DFT results

Calculations on Ag2 Co1 Ti1 (P4mm) with PBEsol yield an elastic tensor component C13 of 126.8 GPa, an elastic tensor component C33 of 143.1 GPa, an elastic tensor component C44 of 63.83 GPa, a ħω_p (directional average) of 4.016 eV, a ħω_p,ab of 3.859 eV and a Drude plasma energy ħω_p along the c axis of 4.312 eV. Calculations on ZrHfN2 (R-3m) (on the lattice of ZrTiN2) with PBEsol yield an elastic tensor component C13 of 316.9 GPa, an elastic tensor component C33 of 579.3 GPa, an elastic tensor component C44 of 297.8 GPa, a Poisson's ratio (Hill) of 0.282, a polycrystalline P-wave velocity of 7.625 km s⁻¹ and a transverse sound velocity vt of the polycrystalline aggregate of 4.199 km s⁻¹. Calculations on alpha-beryllium monoxide with PBEsol yield an elastic tensor component C13 of 89.38 GPa, an elastic tensor component C33 of 474.3 GPa, an elastic tensor component C44 of 136.9 GPa, a Poisson's ratio (Hill) of 0.213, a polycrystalline P-wave velocity of 11.84 km s⁻¹ and a transverse sound velocity vt of the polycrystalline aggregate of 7.150 km s⁻¹. In experiments on it, the C13 is 88.5 GPa (wurtzite, 298 K, ultrasonic), the C33 is 494 GPa (bromellite), the C44 is 147.7 GPa (bromellite, single crystal), the Poisson's ratio is 0.26 (ceramic), the longitudinal speed of sound is 12.16 km/s (298 K) and the transverse speed of sound is 7.41 km/s (298 K). Calculations on As1 B2 Sb1 (P-4m2) with PBEsol yield an elastic tensor component C13 of 66.17 GPa, an elastic tensor component C33 of 231.3 GPa, an elastic tensor component C44 of 120.6 GPa, a Poisson's ratio (Hill) of 0.166, an empirically predicted hardness HV of 15.54 GPa and a polycrystalline P-wave velocity of 6.657 km s⁻¹. Calculations on WVC2 (P-6m2) with PBEsol yield an elastic tensor component C13 of 169.8 GPa, an elastic tensor component C33 of 843.6 GPa, an elastic tensor component C44 of 190.5 GPa, a ħω_p (directional average) of 4.207 eV, a ħω_p,ab of 4.584 eV and a Drude plasma energy ħω_p along the c axis of 3.329 eV. With PBEsol, we obtain for Ru2RhPt (P4mm) an elastic tensor component C13 of 217.0 GPa, an elastic tensor component C33 of 502.2 GPa, an elastic tensor component C44 of 200.0 GPa, a ħω_p (directional average) of 8.156 eV, a ħω_p,ab of 8.704 eV and a Drude plasma energy ħω_p along the c axis of 6.929 eV. Calculations on ordered Hf0.5Ti0.5Ge (P4/mmm) with r2SCAN yield an elastic tensor component C13 of 42.98 GPa, an elastic tensor component C33 of 266.4 GPa, an elastic tensor component C44 of 23.96 GPa, a ħω_p (directional average) of 2.611 eV, a ħω_p,ab of 2.598 eV and a Drude plasma energy ħω_p along the c axis of 2.637 eV. With PBEsol, we obtain for IrCu (P-6m2) an elastic tensor component C13 of 158.1 GPa, an elastic tensor component C33 of 400.0 GPa, an elastic tensor component C44 of 62.85 GPa, a ħω_p (directional average) of 6.024 eV, a ħω_p,ab of 6.675 eV and a Drude plasma energy ħω_p along the c axis of 4.446 eV.